Computed values

1. hcp Re, after r2SCAN structural relaxation: DFT-r2SCAN (remark: the lattice has imaginary phonons at 295 K in one or more functionals) ρλ along the a axis at constant λ 7.23 ×10⁻¹⁶ Ω m², ρλ along the c axis at constant λ 4.53 ×10⁻¹⁶ Ω m², ρ·λ (constant-MFP model, with ρ taken as 3/Tr σ) 6.03 ×10⁻¹⁶ Ω m²